Computed values

Q: What does r²SCAN give for tetragonal InB4PSb4 (space group I-4)?
A: The calculated band gap is 0.88 eV.

Q: What does optB88-vdW give for monoclinic SnBrI3 (space group P21) (at 4 GPa)?
A: The calculated band gap is 0.85 eV.

Task: estimate the DFT-LDA result for tetragonal ordered SrLiSi0.5Ge0.5 (space group P4mm).
Answer: calculated band gap 0.00 eV

Task: estimate the HSE result for rhombohedral TiNbC (titanium niobium carbide) (space group R-3m).
Answer: calculated band gap 0.00 eV